## Zr₂S₃Te [C2/m, monoclinic], Sb substituting for S (SbS) (site 2 of 3), site fraction 1/18
rev-vdW-DF2 results
remark: doubtful: it includes the strain energy of another functional's geometry
substitution energy E_sub: 2.73 eV

## WNbTe₄ [P3̄m1, trigonal], neutral W vacancy (VW), 48-atom supercell
r²SCAN+rVV10 results
average nearest-neighbor outward relaxation at the defect site: -0.047 angstrom
maximum displacement of a host atom from its unrelaxed position: 0.171 angstrom

## Sn₄CrSe₈ [R3̄m, rhombohedral]
PBEsol results
cell length a: 7.741 angstrom
c-axis lattice parameter: 18.49 angstrom

## Zn₂BaSb₂ (100) surface [P4/nmm, tetragonal], film thickness 5.0 Å
PBEsol results
work function: 3.95 eV